Calculations on Si–Si bond scission in SiH(GeH$_3$)$_2$-SiH$_3$ (SiGe cluster model) by aqueous F⁻ (plus 3 explicit H2O, etchant conc. 1 M, proceeding associatively) with ωB97M-V/SMD//B3LYP-D4 (remark: this method missed its lab check) yield a gas-phase electronic energy component of the Gibbs free energy of activation at 25 °C of -29.8 kJ/mol, a continuum solvation component of the Gibbs free energy barrier at 25 °C of 86.2 kJ/mol, a contribution of the zero-point energy change to the free energy of activation at 25 °C of -3.8 kJ/mol, a ΔH$_{therm}$ contribution to ΔG‡(25 °C) of -2.4 kJ/mol and an entropic barrier −TΔS‡ at 25 °C of 61.4 kJ/mol. Calculations on Hf silicate Hf-O bond cleavage by H$_3$PO$_4$ (Hf(OH)$_3$-OSi(OH)$_3$ cluster, water as solvent) (with 3 extra explicit water molecules and 1 M etchant, route where the new group first attaches to the metal) with ωB97M-V/SMD//B3LYP-D4 (remark: this method missed its lab check; the metal has fewer neighbors than in many solids, so may react far more easily than its film; the metal may hold too few waters; ωB97M-V's barriers on metals are below measured ones; forms with a further bridge, which can be much lower, were left out) yield a gas-phase electronic energy component of the Gibbs free energy of activation at 25 °C of 10.1 kJ/mol, a continuum solvation component of the Gibbs free energy barrier at 25 °C of 46.8 kJ/mol, a contribution of the zero-point energy change to the free energy of activation at 25 °C of -2.5 kJ/mol, a ΔH$_{therm}$ contribution to ΔG‡(25 °C) of -4.2 kJ/mol and an entropic barrier −TΔS‡ at 25 °C of 8.8 kJ/mol. With ωB97M-V/SMD//B3LYP-D4, we obtain for the Si–Ge oxidation reaction between HO$_2$⁻ and the SiH(GeH$_3$)(OH)–GeH$_3$ molecular cluster model of SiGe in aqueous solution (stepwise oxidative pathway, 1 M etchant, 3 added explicit waters) (remark: this method missed its lab check; ωB97M-V's barriers for Ge and SiGe are far above those from measured etch rates) a gas-phase electronic energy component of the Gibbs free energy of activation at 25 °C of 15.9 kJ/mol, a continuum solvation component of the Gibbs free energy barrier at 25 °C of 6.1 kJ/mol, a contribution of the zero-point energy change to the free energy of activation at 25 °C of 2.9 kJ/mol, a ΔH$_{therm}$ contribution to ΔG‡(25 °C) of -4.0 kJ/mol and an entropic barrier −TΔS‡ at 25 °C of 11.8 kJ/mol. With ωB97M-V/SMD//B3LYP-D4, we obtain for the Si-Si bond-breaking attack of OH⁻(aq) on the Si(SiH$_3$)$_2$(OH)-SiH$_3$ cluster model of silicon (plus 3 explicit H2O, etchant conc. 1 M, proceeding associatively) (remark: this method missed its lab check) a gas-phase electronic energy component of the Gibbs free energy of activation at 25 °C of 71.1 kJ/mol, a continuum solvation component of the Gibbs free energy barrier at 25 °C of -20.8 kJ/mol, a contribution of the zero-point energy change to the free energy of activation at 25 °C of -9.0 kJ/mol, a ΔH$_{therm}$ contribution to ΔG‡(25 °C) of -4.6 kJ/mol and an entropic barrier −TΔS‡ at 25 °C of 12.2 kJ/mol. Calculations on Si–C bond cleavage in the SiC or SiCO cluster model Si(CH$_2$SiH$_3$)$_2$F-CH$_2$SiH$_3$ by HF in aqueous solution (plus 3 explicit H2O, etchant conc. 1 M, proceeding associatively) with ωB97M-V/SMD//B3LYP-D4 (remark: this method missed its lab check) yield a gas-phase electronic energy component of the Gibbs free energy of activation at 25 °C of 134.6 kJ/mol, a continuum solvation component of the Gibbs free energy barrier at 25 °C of -19.0 kJ/mol, a contribution of the zero-point energy change to the free energy of activation at 25 °C of -1.2 kJ/mol, a ΔH$_{therm}$ contribution to ΔG‡(25 °C) of 0.5 kJ/mol and an entropic barrier −TΔS‡ at 25 °C of 49.8 kJ/mol. With ωB97M-V/SMD//B3LYP-D4, we obtain for the aqueous Si(OH)$_3$-OSiF$_3$ + HF$_2$⁻ reaction (Si–O cleavage, SiO$_2$ cluster model) (plus 3 explicit H2O, etchant conc. 1 M, proceeding associatively) (remark: this method missed its lab check) a gas-phase electronic energy component of the Gibbs free energy of activation at 25 °C of -139.0 kJ/mol, a continuum solvation component of the Gibbs free energy barrier at 25 °C of 93.3 kJ/mol, a contribution of the zero-point energy change to the free energy of activation at 25 °C of 12.6 kJ/mol, a ΔH$_{therm}$ contribution to ΔG‡(25 °C) of -3.7 kJ/mol and an entropic barrier −TΔS‡ at 25 °C of 64.4 kJ/mol. Calculations on the aqueous cleavage of the Si-H bond of Si(GeH3)2(OH)-H (a cluster model of SiGe) by OH⁻ (3 further explicit waters, etchant at 1 mol/L, associative path) with ωB97M-V/SMD//B3LYP-D4 (remark: this method missed its lab check) yield a gas-phase electronic energy component of the Gibbs free energy of activation at 25 °C of 58.7 kJ/mol, a continuum solvation component of the Gibbs free energy barrier at 25 °C of 0.8 kJ/mol, a contribution of the zero-point energy change to the free energy of activation at 25 °C of -8.5 kJ/mol, a ΔH$_{therm}$ contribution to ΔG‡(25 °C) of -4.8 kJ/mol and an entropic barrier −TΔS‡ at 25 °C of 11.7 kJ/mol. With ωB97M-V/SMD//B3LYP-D4, we obtain for Si–N bond cleavage by HF together with H$_3$O⁺ in the silicon nitride cluster model Si(OH)$_3$-NHSiF$_3$ in aqueous solution (with 3 extra water molecules treated explicitly, 1 mol L⁻¹ preassembled etchant, via an associative pathway) (remark: this method missed its lab check; ωB97M-V's Si-N barriers are far below those from measured etch rates) a gas-phase electronic energy component of the Gibbs free energy of activation at 25 °C of -14.4 kJ/mol, a continuum solvation component of the Gibbs free energy barrier at 25 °C of -8.6 kJ/mol, a contribution of the zero-point energy change to the free energy of activation at 25 °C of 16.4 kJ/mol, a ΔH$_{therm}$ contribution to ΔG‡(25 °C) of -2.7 kJ/mol and an entropic barrier −TΔS‡ at 25 °C of 62.2 kJ/mol.